Computed values

[harmonic transition-state theory on optB88-vdW//rev-vdW-DF2] surface reaction Ru(CO)4_ads → Ru(CO)3_ads + CO_ads over Ru(0001) (remark: the same calculation in rev-vdW-DF2 missed its lab check on barriers; it probably has a faster way to split; an earlier saddle may be higher): log10 k_fwd (s⁻¹) at 200 °C = 12.5, log10 k_fwd (s⁻¹) at 300 °C = 12.8, log10 k_fwd (s⁻¹) at 400 °C = 12.9, log10(k_rev/s⁻¹) at 300 °C, per site at unit coverages = 6.9, common logarithm of the reaction probability per molecule striking the surface from the gas at 300 °C = 0.0
[harmonic transition-state theory on optB88-vdW//rev-vdW-DF2] CH2CHC(O)CCHC(ads) → CHCHC(O)CCHC(ads) + H(ads) on the Mo(110) surface (remark: the same calculation in rev-vdW-DF2 missed its lab check on barriers): log10 k_fwd (s⁻¹) at 200 °C = 7.9, log10 k_fwd (s⁻¹) at 300 °C = 8.8, log10 k_fwd (s⁻¹) at 400 °C = 9.5, log10(k_rev/s⁻¹) at 300 °C, per site at unit coverages = 3.7